H interstitial defect in amorphous InGaZnO4 (realization no. 7 of the 168-atom cell, electron chemical potential at the CBM, atomic reference ½H2) was studied in HSE06 (remark: a learned potential made the glass; not checked against measurements), where its defect formation energy at the lowest-energy site, q = +1 equals -1.03 eV and its minimum E_form over sites (q = -1, non-hydride structures omitted at q = -1) equals 0.67 eV.
Within HSE06 (relaxed in HSE06), a-In-Zn-O (In:Zn = 1:3) containing an H_i defect (realization no. 7 of the 153-atom cell, electron chemical potential at the CBM, atomic reference ½H2) (remark: a learned potential made the glass; not checked against measurements) is found to have a defect formation energy at the lowest-energy site, q = +1 of -1.41 eV, a minimum E_form over sites (q = -1, non-hydride structures omitted at q = -1) of 0.92 eV and a formation energy at the energetically preferred site for a hydroxyl beside a pair of trapped electrons, net charge -1 of 0.47 eV.
V_O in a-In-Ga-O (In:Ga = 1:1) (realization no. 5 of the 180-atom cell, electron chemical potential at the CBM, atomic reference ½O2) was studied in HISS (remark: a learned potential made the glass; not checked against measurements), where its defect formation energy at the lowest-energy site, q = +2 equals 3.37 eV and its defect formation energy at the lowest-energy site, q = 0 equals 3.01 eV.
Within HISS, interstitial H in amorphous In-Zn oxide (In:Zn = 2:1) (168-atom sample no. 3, Fermi level at the conduction band minimum, against ½H2) (remark: a learned potential made the glass; not checked against measurements) is found to have a defect formation energy at the lowest-energy site, q = +1 of -1.70 eV, a minimum E_form over sites (q = -1, non-hydride structures omitted at q = -1) of 0.58 eV and a formation energy at the energetically preferred site for a hydroxyl beside a pair of trapped electrons, net charge -1 of -0.57 eV.
oxygen vacancy (V_O) in amorphous indium gallium zinc oxide with In:Ga:Zn = 1:4:1 (realization no. 4 of the 174-atom cell, electron chemical potential at the CBM, atomic reference ½O2) was studied in DD-PBE0 (remark: a learned potential made the glass; not checked against measurements), where its defect formation energy at the lowest-energy site, q = +2 equals 3.86 eV and its defect formation energy at the lowest-energy site, q = 0 equals 2.35 eV.
Within HSE06 (relaxed in HSE06), H interstitial defect in amorphous In2O3 (realization no. 6 of the 180-atom cell, electron chemical potential at the CBM, atomic reference ½H2) (remark: a learned potential made the glass; not checked against measurements) is found to have a defect formation energy at the lowest-energy site, q = +1 of -1.64 eV and a minimum E_form over sites (q = -1, non-hydride structures omitted at q = -1) of 0.87 eV.
oxygen vacancy (V_O) in amorphous indium gallium zinc oxide with In:Ga:Zn = 1:1:4 (realization no. 2 of the 156-atom cell, electron chemical potential at the CBM, atomic reference ½O2) was studied in HISS (remark: a learned potential made the glass; not checked against measurements), where its defect formation energy at the lowest-energy site, q = 0 equals 3.06 eV.
Within r2SCAN, V_O in a-In-Zn-O (In:Zn = 1:2) (realization no. 6 of the 156-atom cell, electron chemical potential at the CBM, atomic reference ½O2) (remark: a learned potential made the glass; not checked against measurements) is found to have a defect formation energy at the lowest-energy site, q = +2 of 1.87 eV and a defect formation energy at the lowest-energy site, q = 0 of 2.97 eV.